First-principles data

Formula; Symmetry; System; measured; Method; Remark; Result
TiCr2VC2; P6_3/mmc; in the unit cell of TiCr2AlC2; -; r²SCAN; doubtful; "average DOS within approximately ±0.4 eV of the Fermi level 0.622 states/eV per atom; electron spin polarization in an energy window around E_F -8.08 %; maximum site-projected spin moment 1.840 Bohr magnetons"
Pt5PbP; P4/mmm; -1.2% equibiaxial strain in (110); -; r²SCAN; -; ε_zz (z normal to the (110) plane) 0.898 %
PbZnS2O8; P-3; -; -; HSE; -; calculated band-gap energy 6.32 eV
InAl5SbAs5; P3m1; -; -; GGA-PBEsol; -; V/N 24.8 Å³/atom
Ag3Cu3Pt; Cmcm; -0.5% equibiaxial strain in (100); -; r²SCAN; -; "cell length a 3.985 Å; cell length b 25.87 Å; cell length c 3.935 Å; ρ_calc 11.61 g/cm^3; mean nearest-neighbor separation 2.625 Å; minimum distance from Cu to its nearest neighbors 2.450 Å"
Sc6SnGeSe4; C2/m; -; -; HSEsol; -; average DOS within approximately ±0.4 eV of the Fermi level 0.342 states/eV per atom
PtSe2; P2_1/c; -; PtSe2 (1T, P-3m1): band gap 0.62 eV (film, bilayer, scanning tunneling spectroscopy); HSE; -; calculated band-gap energy 1.90 eV
La6CoSn2; P-62m; -1.5% equibiaxial strain in (0001); -; v2-sregTM; -; average DOS within approximately ±0.2 eV of the Fermi level 1.351 states/eV per atom
Ta4Cr3C7; R3; spins up-up-down; -; GGA-PBEsol; -; V/N 10.0 Å³/atom
La2FeIr4Sn3; P-4m2; on the lattice of La2FeIr4Ge3; -; GGA-PBEsol; -; "mean nearest-neighbor separation 2.611 Å; d_avg (Sn site to first-shell neighbours) 2.491 Å"
Co5Ni; Cmmm; -; -; GGA-PBEsol; -; "cell length a 3.467 Å; cell length b 10.33 Å; cell length c 3.471 Å; ρ_calc 9.442 g/cm^3; mean nearest-neighbor separation 2.440 Å"
ScVTa2O8; P2; biaxially strained by +3% in the (001) plane, cell otherwise fixed; -; SCAN+rVV10; -; maximum site-projected spin moment 1.850 Bohr magnetons
Ca2Ni4AgP3; P-4m2; -; -; r²SCAN; -; "ρ_calc 5.701 g/cm^3; mean nearest-neighbor separation 2.415 Å; cell length a 3.989 Å; cell length c 9.441 Å; d_avg (P site to first-shell neighbours) 2.325 Å"
Cu2InAlO4; P2/m; -1% equibiaxial strain in (100); -; r²SCAN; -; "cell length a 5.427 Å; cell length b 3.028 Å; cell length c 5.928 Å; ρ_calc 5.927 g/cm^3; mean nearest-neighbor separation 1.886 Å; minimum distance from O to its nearest neighbors 1.837 Å"
Mn4VFeGe2N2; I422; -; -; PET-OMat-S (machine-learned potential); -; formation energy from the elements -0.35 eV atom⁻¹
TaNb6; I4/mmm; +1.6% equibiaxial strain in (001); -; HSE; doubtful; strain energy per atom 5.818 meV per atom